Calculated properties

compound, system, theory, remark, "forward barrier E_a,fwd, referenced to the adsorbed reactant [eV]", reverse activation energy relative to the separately adsorbed products [eV], "coverage-induced shift of the transition-state energy from its clean-surface value, both relative to the gas phase [eV]"
decomposition of surface-bound RuOF to surface-bound RuF and O on Ru(0001) already carrying 3.9 O adatoms per nm², slab area 1.02 × 10⁻¹⁴ cm² per cell, rev-vdW-DF2, this method missed its lab check on clean surfaces' barriers, 0.33, 0.55, 0.73